First-principles data

- lanthanum platinum silicide LaPtSi in No. 109: PBEsol with the coupling to phonons linear specific heat coefficient 8.53 mJ/(mol K²)
- zirconium titanium nitride Zr₃TiN₄ in No. 166: PBEsol with the coupling to phonons linear specific heat coefficient 11.08 mJ/(mol K²)